formula  space group  method  result
tetragonal CoNiCa2O6  I4/m, No. 87  r2SCAN+U  magnitude of e²qQ/h at the Ni site 6.83 MHz; max. NQR freq. (Ni) 3.41 MHz; EFG tensor eigenvalue V_zz for Co 14.7 ×10²¹ V/m²; EFG asymmetry (Co) 0.00; magnitude of e²qQ/h at the Co site 149 MHz; max. NQR freq. (Co) 32.0 MHz
RuRh8  I4/mmm  DFT (r2SCAN)  L* value 93; CIELAB a* -1; CIELAB yellow-blue coordinate b* 3; chroma in the CIE L*a*b* colour space 3
orthorhombic GaNi5Y12  Immm, No. 71  DFT (r2SCAN)  elastic stiffness constant C44 23.7 GPa; elastic stiffness constant C55 26.6 GPa; elastic stiffness constant C66 18.8 GPa
monoclinic GeTe2O6  C2/c, No. 15  DFT (r2SCAN)  minimum Ge–O interatomic distance 1.74 Å; minimum Te–O interatomic distance 1.88 Å
rhombohedral Re2Rb3O8  R-3m, No. 166  DFT (r2SCAN)  local magnetic moment on Re 0.17 μ_B
nickelbischofite (NiCl2·6H2O)  -  hybrid DFT (HSE06)  calculated band gap E_g 5.4 eV
triclinic PdCo2RbBr8  P-1, No. 2  r2SCAN+U+rVV10  4p-projected electron count per Rb site in the occupied bands 6.0; VBM-referenced center of mass of the occupied Rb 4p partial DOS -9.99 eV; 3d-projected electron count per Co site in the occupied bands 7.3; VBM-referenced center of mass of the occupied Co 3d partial DOS -3.82 eV; 4d-projected electron count per Pd site in the occupied bands 8.7; VBM-referenced center of mass of the occupied Pd 4d partial DOS -3.32 eV
monoclinic CrBiSe2  P2_1/m, No. 11  r2SCAN+rVV10  Fermi-level DOS including spin-orbit effects 0.19 per eV per atom
Ca3Si9B36C  R3m  hybrid DFT (HSE06)  calculated band gap E_g 2.4 eV
monoclinic YbSbI6  C2, No. 5  hybrid DFT (HSE06)  calculated band gap E_g 0.9 eV
trigonal CdHoRbBr6  P-31c, No. 163  r2SCAN+rVV10  energy offset between the first and second valence bands 0.00 eV
Sc6OsZn5  Cmmm  DFT (r2SCAN)  bare intraband plasma frequency ħω_p 3.50 eV; unscreened plasma energy (minimum over polarisation directions) 3.34 eV; lowest volume plasmon energy E_p 13.58 eV; opaque-surface solar absorptance α_sol 49 %; T_vis of a 10 nm film 25 %; width of the hyperbolic region 0.00 eV
orthorhombic ZnAu4Ag2  Cmmm, No. 65  DFT (r2SCAN)  PDOS(E_F) of silver 4d orbitals per eV per atom of Ag 0.036; PDOS(E_F) of gold 5d orbitals per eV per atom of Au 0.078; PDOS(E_F) of zinc 3d orbitals per eV per atom of Zn 0.006
triclinic OsY6Br10  P-1, No. 2  r2SCAN+rVV10  formation enthalpy -1.8 eV atom⁻¹
Ba6S5I  C2/m  r2SCAN+rVV10  atomic volume 34 Å3/atom
BaLaGa4  Immm  DFT (r2SCAN)  average Bader charge of Ba 1.20 e; average Bader charge of La 1.49 e; average Bader charge of Ga -0.67 e
trigonal UKRbBr6  P-31c, No. 163  r2SCAN+U  formation enthalpy -1.8 eV atom⁻¹
orthorhombic Al14GaMg  Amm2, No. 38  DFT (r2SCAN)  volume-normalized absorption cross section of a small nanosphere in water (400–700 nm) 1.7 μm²/μm³; volume-normalized absorption cross section of a small nanosphere in water (700–1350 nm) 0.52 μm²/μm³
RbTl4F5  I4/m  DFT (r2SCAN)  electron mass m* in the basal (ab) plane 1.1 mₑ; electron effective mass along c 0.50 mₑ
triclinic SnAlAg  P-1, No. 2  DFT (r2SCAN)  calculated band gap E_g 0.0 eV
monoclinic Bi2Rh  C2/m, No. 12  r2SCAN+rVV10  elastic stiffness constant C46 -9.1 GPa
rhombohedral InGe6Se8  R-3, No. 148  r2SCAN+rVV10  ε′(633 nm) 14; imaginary permittivity ε″ at 633 nm 8.1
tetragonal In4Co5Fe  P4/mmm, No. 123  DFT (r2SCAN)  ε′(633 nm) 6.5; imaginary permittivity ε″ at 633 nm 20
rhombohedral AgSr2N  R3m, No. 160  hybrid DFT (HSE06)  calculated minimum direct band gap 0.98 eV; calculated band gap in the presence of spin-orbit coupling 0.22 eV
Mn4InSnC2  P-6m2  DFT (r2SCAN)  Drude plasma frequency 3.20 eV; Fermi-surface rms average of v_F 3.78 ×10⁵ m/s; ρλ 21.5 ×10⁻¹⁶ Ω m²; ħω_p,min 1.26 eV; largest intraband plasma frequency 3.81 eV; resistivity–mean free path product along the best axis 15.6 ×10⁻¹⁶ Ω m²
tetragonal Zn4PdIr2  I4/mmm, No. 139  DFT (r2SCAN)  calculated band gap in the presence of spin-orbit coupling 0.00 eV
tetragonal NbY4N5  I4, No. 79  DFT (r2SCAN)  width of the hyperbolic region 0.00 eV; absorptive part ε_2 of the interband dielectric function averaged from 800 to 2500 nm 9.2
triclinic SnInICl2  P1, No. 1  r2SCAN+rVV10  5s-projected electron count per In site in the occupied bands 1.9; VBM-referenced center of mass of the occupied In 5s partial DOS -2.73 eV; 5p-projected electron count per In site in the occupied bands 0.9; 5s-projected electron count per Sn site in the occupied bands 1.8; VBM-referenced center of mass of the occupied Sn 5s partial DOS -5.33 eV; 5p-projected electron count per Sn site in the occupied bands 1.5
tetragonal TiCsF4  P4/nmm, No. 129  r2SCAN+U  5p-projected electron count per Cs site in the occupied bands 6.0; VBM-referenced center of mass of the occupied Cs 5p partial DOS -8.44 eV; 3d-projected electron count per Ti site in the occupied bands 2.0; VBM-referenced center of mass of the occupied Ti 3d partial DOS -3.49 eV; 2p-projected electron count per F site in the occupied bands 5.7; VBM-referenced center of mass of the occupied F 2p partial DOS -5.49 eV
cubic In2La6NF  Fm-3m, No. 225  r2SCAN+rVV10  Im ε_inter at ħω = 3 eV 6.2; Im ε_inter at ħω = 5 eV 6.6
Y4In5Ga2  P2/m  DFT (r2SCAN)  elastic stiffness constant C11 94.3 GPa; elastic stiffness constant C12 46.5 GPa; elastic stiffness constant C13 44.0 GPa; elastic stiffness constant C22 63.8 GPa; elastic stiffness constant C23 63.8 GPa; elastic stiffness constant C33 103 GPa
Y3ScZn4  R-3m  DFT (r2SCAN)  reflectance at 450 nm 47 %; reflectance at 550 nm 48 %; reflectance at 633 nm 50 %; reflectance at 650 nm 50 %